DFT results

Ru6NbHf5 (space group Immm), 99Ru Mössbauer spectrum by r2SCAN → mean isomer shift against Ru metal -0.08 mm/s